Simulation summary

crystal & symmetry & case & theory & remark & result \\
\hline
bixbyite In2O3 & Ia-3 & W on In's site next to a vacancy of In, in its lowest form at each charge & hybrid DFT (HSE06) & not checked against measurements & ΔEf (q = 0) at a hydrostatic volume change ΔV/V0 = -1.5% -5 meV; ΔEf (q = 0) at a hydrostatic volume change ΔV/V0 = +1.5% -15 meV; formation energy relative to the unstrained crystal at -2% biaxial strain in the (001) plane, most stable orientation, defect charge 0 -100 meV; formation energy relative to the unstrained crystal at +2% biaxial strain in the (001) plane, most stable orientation, defect charge 0 -147 meV; formation enthalpy change of the defect in charge state 0 with uniaxial loading along [110] to -1% strain, preferred orientation -37 meV; formation enthalpy change of the defect in charge state 0 with uniaxial loading along [110] to +1% strain, preferred orientation -23 meV \\
monoclinic HfO2 & - & Mo_i, in its lowest form at each charge & hybrid DFT (HSE06) & the supercell may bias an open shell's anisotropy; not checked against measurements & ΔE_form at ε_vol = -1.5% (hydrostatic), q = +1, EF at VBM 302 meV; ΔE_form at ε_vol = +1.5% (hydrostatic), q = +1, EF at VBM -288 meV; change in defect formation energy at -2% biaxial strain in the (001) plane for charge state +1, with the Fermi level at the VBM 114 meV; change in defect formation energy at +2% biaxial strain in the (001) plane for charge state +1, with the Fermi level at the VBM -180 meV; formation energy change ΔE_form at the VBM for defect charge +1 (uniaxial stress ∥ [100], -1% strain) 77 meV; formation energy change ΔE_form at the VBM for defect charge +1 (uniaxial stress ∥ [100], +1% strain) -71 meV \\
4H-CSi & - & Ir_i, in its lowest form at each charge & hybrid DFT (HSE06) & not checked against measurements & ΔE_form at ε_vol = -1.5% (hydrostatic), q = -1, EF at VBM 441 meV; ΔE_form at ε_vol = +1.5% (hydrostatic), q = -1, EF at VBM -425 meV; change in defect formation energy at -2% biaxial strain in the (001) plane for charge state -1, with the Fermi level at the VBM 656 meV; change in defect formation energy at +2% biaxial strain in the (001) plane for charge state -1, with the Fermi level at the VBM -1035 meV; formation enthalpy change of the defect in charge state -1 with uniaxial loading along [100] to -1% strain, preferred orientation, Fermi energy at the valence-band edge 59 meV; formation enthalpy change of the defect in charge state -1 with uniaxial loading along [100] to +1% strain, preferred orientation, Fermi energy at the valence-band edge -232 meV \\
diamond cubic Si & Fd-3m & Co_Si, in its lowest form at each charge & hybrid DFT (HSE06) & - & ΔE_form at ε_vol = -1.5% (hydrostatic), q = -1, EF at VBM -21 meV; ΔE_form at ε_vol = +1.5% (hydrostatic), q = -1, EF at VBM 14 meV; ΔEf at -2% biaxial strain in the (001) plane, lowest-energy defect orientation, q = -1, EF = E_VBM -258 meV; ΔEf at +2% biaxial strain in the (001) plane, lowest-energy defect orientation, q = -1, EF = E_VBM -322 meV; formation enthalpy change of the defect in charge state -1 with uniaxial loading along [110] to -1% strain, preferred orientation, Fermi energy at the valence-band edge -144 meV; formation enthalpy change of the defect in charge state -1 with uniaxial loading along [110] to +1% strain, preferred orientation, Fermi energy at the valence-band edge -74 meV \\
periclase (MgO) & - & Ag_Mg, in its lowest form at each charge & hybrid DFT (HSE06) & not checked against measurements & ΔE_form at ε_vol = -1.5% (hydrostatic), q = -1, EF at VBM 190 meV; ΔE_form at ε_vol = +1.5% (hydrostatic), q = -1, EF at VBM -184 meV; ΔEf at -2% biaxial strain in the (001) plane, lowest-energy defect orientation, q = -1, EF = E_VBM 304 meV; ΔEf at +2% biaxial strain in the (001) plane, lowest-energy defect orientation, q = -1, EF = E_VBM -354 meV; formation enthalpy change of the defect in charge state -1 with uniaxial loading along [110] to -1% strain, preferred orientation, Fermi energy at the valence-band edge 47 meV; formation enthalpy change of the defect in charge state -1 with uniaxial loading along [110] to +1% strain, preferred orientation, Fermi energy at the valence-band edge -127 meV \\
zinc-blende InP & F-43m & N on P's site, in its lowest form at each charge & hybrid DFT (HSE06) & - & ΔEf (q = 0) at a hydrostatic volume change ΔV/V0 = -1.5% -170 meV; ΔEf (q = 0) at a hydrostatic volume change ΔV/V0 = +1.5% 163 meV; change in defect formation energy at -2% biaxial strain in the (001) plane for charge state 0 -214 meV; change in defect formation energy at +2% biaxial strain in the (001) plane for charge state 0 198 meV; formation energy change ΔE_form of the defect in charge state 0 (uniaxial stress ∥ [110], -1% strain) -52 meV; formation energy change ΔE_form of the defect in charge state 0 (uniaxial stress ∥ [110], +1% strain) 50 meV \\
β-N4Si3 & P63/m & Va_Si-Va_N pair, in its lowest form at each charge & hybrid DFT (HSE06) & the supercell may bias an open shell's anisotropy; not checked against measurements & ΔEf (q = 0) at a hydrostatic volume change ΔV/V0 = -1.5% 127 meV; ΔEf (q = 0) at a hydrostatic volume change ΔV/V0 = +1.5% -163 meV; change in defect formation energy at -2% biaxial strain in the (001) plane for charge state 0 149 meV; change in defect formation energy at +2% biaxial strain in the (001) plane for charge state 0 -536 meV; formation enthalpy change of the defect in charge state 0 with uniaxial loading along [100] to -1% strain, preferred orientation -17 meV; formation enthalpy change of the defect in charge state 0 with uniaxial loading along [100] to +1% strain, preferred orientation -134 meV \\
hexagonal La2O3 & P-3m1 & Va_La, in its lowest form at each charge & hybrid DFT (HSE06) & not checked against measurements & ΔE_form at ε_vol = -1.5% (hydrostatic), q = -3, EF at VBM 111 meV; ΔE_form at ε_vol = +1.5% (hydrostatic), q = -3, EF at VBM -138 meV; change in defect formation energy at -2% biaxial strain in the (001) plane for charge state -3, with the Fermi level at the VBM 97 meV; change in defect formation energy at +2% biaxial strain in the (001) plane for charge state -3, with the Fermi level at the VBM -592 meV; formation enthalpy change of the defect in charge state -3 with uniaxial loading along [100] to -1% strain, preferred orientation, Fermi energy at the valence-band edge -88 meV; formation enthalpy change of the defect in charge state -3 with uniaxial loading along [100] to +1% strain, preferred orientation, Fermi energy at the valence-band edge -80 meV \\